Calculated properties

r²SCAN predicts that BaNi2Si2 in I4/mmm has a hardening of the highest Raman-active phonon for 1% linear compression of 8.63 cm^-1.
r²SCAN predicts that Y2Ni4ZnSi3 in P-4m2 has a hardening of the highest Raman-active phonon for 1% linear compression of 22.6 cm^-1.
r²SCAN gives MnP-type IrSi a hardening of the highest Raman-active phonon for 1% linear compression of 32.8 cm^-1.
r²SCAN gives HfNi2Si3 in I4/mmm a hardening of the highest Raman-active phonon for 1% linear compression of 33.9 cm^-1.
r²SCAN gives WGeAs in C2/m a hardening of the highest Raman-active phonon for 1% linear compression of 12.6 cm^-1.
r²SCAN predicts that CoAl2Si2 in C2/m has a hardening of the highest Raman-active phonon for 1% linear compression of 19.5 cm^-1.
r²SCAN gives Zr4Co7Ge6 in Im-3m a hardening of the highest Raman-active phonon for 1% linear compression of 15.4 cm^-1.
r²SCAN gives BeCdGe2As4 in I-4 a hardening of the highest Raman-active phonon for 1% linear compression of 23.3 cm^-1.
r²SCAN predicts that Mo2Si in Fddd has a hardening of the highest Raman-active phonon for 1% linear compression of 25.6 cm^-1.
r²SCAN predicts that AcGe2 in I41/amd has a hardening of the highest Raman-active phonon for 1% linear compression of 7.97 cm^-1.
r²SCAN gives ScCoGe in Pnma a hardening of the highest Raman-active phonon for 1% linear compression of 15.1 cm^-1.